DFT results

Task: estimate the r²SCAN result for DyZrPd6 (No. 123) (remark: 4f moments left out).
Answer: net moment 0.00 μB/atom

Q: What does r²SCAN give for Bi2Te2O5(TeO3)2 (No. 14)?
A: The net moment is 0.00 μB/atom.

Q: What does r2SCAN+rVV10 give for Tl3SiTe3 (No. 2)?
A: The net moment is 0.00 μB/atom.

Task: estimate the r²SCAN result for In7Ga8Al16WO48 (No. 5) (remark: the magnetic order is undecided).
Answer: net moment 0.04 μB/atom

Task: estimate the r²SCAN result for Rh4Pt5 (No. 139).
Answer: net moment 0.54 μB/atom

Q: What does r2SCAN+U give for PbMn24Si7O32F16 (No. 8)?
A: The net moment is 0.00 μB/atom.

Task: estimate the r2SCANh result for ScGa3Nb12O36 (No. 8).
Answer: net moment 0.00 μB/atom

Q: What does r²SCAN give for Tb2FeSi2 (No. 12) (remark: 4f moments left out)?
A: The net moment is 0.00 μB/atom.

Q: What does r2SCAN+rVV10 give for dinitrogen tetraoxide (No. 14)?
A: The net moment is 0.00 μB/atom.

Task: estimate the r²SCAN result for Ca2Al3Si (P6/mmm).
Answer: net moment 0.00 μB/atom

Q: What does r2SCAN+U+rVV10 give for CaMg14FeO16 (Pmmm)?
A: The net moment is 0.00 μB/atom.

Task: estimate the r2SCAN+rVV10 result for Sc4Sb3S (No. 166).
Answer: net moment 0.00 μB/atom

Q: What does r²SCAN give for Zr3SnO8 (No. 1)?
A: The net moment is 0.00 μB/atom.

Task: estimate the HSE result for Zn2InPN4 (No. 31).
Answer: net moment 0.00 μB/atom

Q: What does r²SCAN give for Na3BrCl2 (No. 164)?
A: The net moment is 0.00 μB/atom.

Task: estimate the HSE result for Zn2AuBS4 (No. 121).
Answer: net moment 0.00 μB/atom

Q: What does r2SCAN+U give for CaMo2O4 (No. 141)?
A: The net moment is 0.00 μB/atom.

Task: estimate the HSE06+D3 result for Mg4Te3S (I-42m).
Answer: net moment 0.00 μB/atom

Task: estimate the r²SCAN result for BaAu3Si2 (No. 62).
Answer: net moment 0.00 μB/atom

Task: estimate the r²SCAN result for MgAs2 (I4122).
Answer: net moment 0.00 μB/atom

Task: estimate the r²SCAN result for BaCa2In6O12 (No. 174).
Answer: net moment 0.00 μB/atom

Q: What does r2SCAN+U+rVV10 give for 2H-silver gallate (No. 194)?
A: The net moment is 0.00 μB/atom.

Task: estimate the r2SCAN+rVV10 result for Fe4Co (I4/mmm).
Answer: net moment 2.48 μB/atom

Task: estimate the r²SCAN result for Ti4NbIn3 (No. 139).
Answer: net moment 0.00 μB/atom

Q: What does r²SCAN give for ZrVN (P4/nmm)?
A: The net moment is 0.00 μB/atom.

Task: estimate the r²SCAN result for Na15Sn4 (No. 220).
Answer: net moment 0.00 μB/atom

Task: estimate the r²SCAN result for PuNi2Ga (No. 51).
Answer: net moment 0.00 μB/atom

Task: estimate the r2SCAN+rVV10 result for RuSb (Pnma).
Answer: net moment 0.00 μB/atom

Task: estimate the r2SCAN+rVV10 result for Sr3Ga2 (No. 15).
Answer: net moment 0.00 μB/atom

Q: What does HSE06+D3 give for palladium phosphide sulfide (No. 60)?
A: The net moment is 0.00 μB/atom.

Task: estimate the HSE result for Bi2O2(SO3) (No. 1).
Answer: net moment 0.00 μB/atom

Q: What does r²SCAN give for Ho5S7 (C2/m) (remark: 4f moments left out)?
A: The net moment is 0.00 μB/atom.